First-principles data

* cubic gold (Fm$\bar{3}$m), tungsten at a substitutional site: DFT-PBEsol solute local moment 0.0 μB, defect-induced change in total magnetic moment 0.0 μB